[hybrid DFT (HSE06)] SrMg2Rh2 [P4/mbm], (100) surface, 3.9 Å film: calculated bandgap = 0.00 eV
[DFT (r2SCAN)] Ta2Ti3C5 [Immm], (010) surface plane, film thickness 6.5 Å: surface formation energy = 1.75 J/m^2